| Compound | Symmetry | Case | Method | Result |
|---|---|---|---|---|
| Sn3Ge7 | R3m | +2.25% biaxial strain in the (0001) plane, other dimensions held | PBEsol | density of states within about 0.2 eV of the Fermi energy 0.114 states/eV per atom; strain-induced change in total energy 10.85 meV per atom; mean in-plane stress σ_∥ (positive = tensile) 2.583 GPa |
| cubic perovskite CaNbO3 | Pm-3m | - | LDA | density of states within about 0.2 eV of the Fermi energy 0.226 states/eV per atom; arithmetic mean of the Voigt and Reuss shear moduli 70.06 GPa; isotropic Young's modulus in the Voigt–Reuss–Hill (VRH) scheme 188.8 GPa; elastic constant C11 425.3 GPa; elastic constant C12 97.36 GPa; elastic constant C44 36.32 GPa |